Computed values

r²SCAN+D4 run on ZrCl3 (Cmcm) finished: calculated direct gap Eg^dir = 0.49 eV